First-principles data

Formula, Symmetry, System, Functional, Remark, Result, expt.
V3Mn, Cmmm, under uniaxial strain of +1.2% in the [001] direction, PBE+rVV10L, -, theoretical VBM–CBM gap 0.00 eV, -
Sn2S3Se, Imm2, +1.5% (001) biaxial strain, PET-OMat-S (machine-learned potential), -, cell volume per atom 25.6 Å³ per atom, -
SnSi2C3, P63mc, -, PET-OMat-S (machine-learned potential), -, E_f 0.23 eV atom⁻¹, -
BaTiO3, Amm2, -, GGA-PBEsol, doubtful, directionally averaged hole effective mass (harmonic mean) 1.150 mₑ, -
NiAs-type VS, -, -, GGA-PBEsol, -, ρ 5.393 g cm⁻³; average nearest-neighbor distance 2.354 angstrom; lattice constant a 3.119 angstrom; lattice parameter c 6.066 angstrom; average nearest-neighbor distance at the 6-coordinate S site 2.354 angstrom, "density 4.89 g/cm³ (hexagonal, theoretical density), a = 3.33, c = 5.82 Å (NiAs type, 298 K)"
CuPt-ordered Ga2AsSb, R3m, under uniaxial strain of -1.5% in the [0001] direction, MACE-MPA-0 (machine-learned potential), -, "strain energy per atom 1.743 meV per atom; σ (uniaxial, tension positive) -1.393 GPa", -
MgCdZn2Se4, Pm, -, PET-MAD-S 1.6+D3(BJ) (machine-learned potential), -, cell volume per atom 24.7 Å³ per atom, -
NaLiMg2F6, Amm2, -, optB88-vdW, doubtful, directionally averaged hole effective mass (harmonic mean) 2.478 mₑ, -